Calculated properties

r²SCAN gives Y6GaSb2 (P31m, #157) a length of lattice vector a of 8.229 Å and a length of lattice vector c of 4.304 Å.